1. the reaction Ru(tmm)(CO)3* → Ru(tmm)(CO)2* + CO* on Ru(10-15) precovered with 8.9 O per nm², 1.69 nm² cell, tmm: trimethylenemethane: harmonic transition-state theory on rev-vdW-DF2 (remark: this method missed its lab check on clean surfaces' barriers; the layer rearranges into a higher form than its reference, and a lower one may exist; an adsorbed state may be short-lived; the layer has a lower arrangement that the search missed; the barrier may be far too high, as the path may not begin at the reactant's lowest pose; the search may have missed a lower arrangement of the layer; may be too fast, as any rise to the separated fragments isn't counted) log10 k_fwd (s⁻¹) at 200 °C 7.7, log10 k_fwd (s⁻¹) at 300 °C 8.6, log10 k_fwd (s⁻¹) at 400 °C 9.3